Calculated properties

With r2SCAN meta-GGA, we obtain for Al₃Pd₂Ti [#123] a shear modulus μ of 65 GPa and a Young's modulus E of 170 GPa.

Calculations on the (011) surface of Ba8Ag7SnTe8F8 [F222] with r2SCAN+rVV10 (remark: perhaps lowered by a distortion) yield a specific surface energy of 0.59 J/m2.

Calculations on CuLuO₂(011̄8) [#166] with r2SCAN meta-GGA yield an adsorption energy of the undissociated H₂ molecule with the r²SCAN meta-GGA of -0.48 eV.

Calculations on the (121) surface of V6Si5 [Ibam] with r2SCAN meta-GGA yield a work function Φ of 4.13 eV.

With HSE06+D3, we obtain for SnHgAg₂Se₂S₂ [#5] a cell volume per atom of 25.2 Å³/atom.

With r2SCAN+rVV10, we obtain for orthorhombic CaZrO3 [Pnma] a net magnetic moment μ of 0.00 Bohr magnetons per atom.

With DFT (PBEsol), we obtain for Zr6CoAs2 [P-62m] a cell volume per atom of 18.7 Å³/atom.

With r2SCAN, against HSE06's band edges, we obtain for aluminum incorporated on the silicon sublattice in KSi₂P₃ [#15] a depth of the donor charge transition level from the CBM of 1.36 eV, an acceptor CTL w.r.t. VBM of 0.33 eV and a depth of the defect's deepest level from the nearer band edge of 0.33 eV.